First-principles data

r²SCAN gives rock-salt cesium chloride in Fm-3m, No. 225 (under 4 GPa) a lattice constant a of 6.606 Å, a density of 3.879 g/cm³, a mean distance to the nearest neighbour of 3.303 Å, a shortest distance from Cl to its first shell of neighbours of 3.303 Å, a longest distance from Cl to its first shell of neighbours of 3.303 Å and a change in volume of -16.05 %. In the lab, CsCl (halite type, Fm-3m) at ambient pressure shows a density of 3.23 g/cm³ (high-temperature phase). In the lab, CsCl (rock-salt, Fm-3m) at ambient pressure shows a = 7.1 Å (high-temperature phase, above 445 C).

rSCAN gives GeO2Zn in P4/nmm, No. 129 a density of states within about 0.2 eV of the Fermi level of 0.134 states/eV per atom.